Simulation summary

| formula | case | method | remark | result |
|---|---|---|---|---|
| Pca2_1 ZrO$_{2}$ (101) slab in vacuum (8 cation layers) | polar axis along c, 3 NH$_{3}$ adsorbed on each surface per 37 Å² cell | one-shot HSE06 on r2SCAN+rVV10 orbitals and geometries | not checked against measurements; includes the effect of the field from its faces' net charge; the bare film is only metastable; it may have no barrier to the lower form; only metastable | energy of adsorption on the initially bare film, per NH$_{3}$ (negative when energetically favoured) -0.863 eV |
| unsupported (110) nanosheet comprising 6 cationic layers of t-Hf$_{0.5}$Zr$_{0.5}$O$_{2}$ (P42/nmc) | hkl for a 3.6 × 3.6 × 5.2 Å cell, Hf/Zr planes alternating, 1 × (O → 2 F) per face per 26 Å² | r2SCAN+rVV10 | not checked against measurements; the bare film is only metastable; it may have no barrier to the lower form; only metastable | surface reaction energy for HF on the bare film, per O swapped for 2 F with H$_{2}$O eliminated (negative if downhill) -2.819 eV; IE shift vs. bare film (from bulk E$_{v}$, avg. of both faces) 0.41 eV |
| unsupported (112) nanosheet comprising 8 cationic layers of t-HfO$_{2}$ (P42/nmc) | top and bottom surfaces each with 1 O swapped for as many NH per 36 Å², Miller indices of the 3.6 × 3.6 × 5.2 Å cell | LDA on r2SCAN+rVV10 geometries | not checked against measurements; the bare film is only metastable; it may have no barrier to the lower form; only metastable | energy per O-to-NH exchange on the clean film by reaction with NH$_{3}$ and loss of H$_{2}$O (products minus reactants) 0.704 eV |